Computed values

When a (021)-oriented monoclinic SnLa<sub>2</sub>Pb<sub>4</sub>Te<sub>9</sub> surface (space group C2/m) is calculated with r2SCAN+rVV10, the surface energy γ is 0.3 J/m2.

We ran r2SCAN meta-GGA on the (010) surface of WMoTeSe3 (space group Cm) and found that its surface energy γ is 1.2 J/m2.